Calculated properties

We ran r²SCAN on the BaLaPd2O4(001) surface (P4/mmm) and found that its work function Φ is 1.2 eV.